Calculated properties

| crystal | space group | case | functional | remark | result |
|---|---|---|---|---|---|
| Al4AsS3 | I4/mmm | - | HSE12 | - | density of states within about 0.4 eV of the Fermi level 0.271 states/eV per atom; highest zone-centre vibration of the computed cell 288.8 cm⁻¹ |
| Al4NAs2Sb | I-42m | at 0.5 GPa | PET-OMAD-S+D3(BJ) (machine-learned potential) | without LO-TO splitting | highest zone-center phonon 614 cm-1 |
| YCu₂GeSi | I4mm, #107 | - | r²SCAN | - | density of states within about 0.2 eV of the Fermi level 0.217 states/eV per atom |
| Sn3SbO4F3 | R3 | - | SevenNet-0 (machine-learned potential) | - | shear modulus (Hill average) 7.69 GPa; Young's modulus (Hill average) 17.43 GPa; elastic constant C11 10.59 GPa; elastic constant C12 0.49 GPa; elastic constant C13 1.99 GPa; elastic constant C33 64.35 GPa |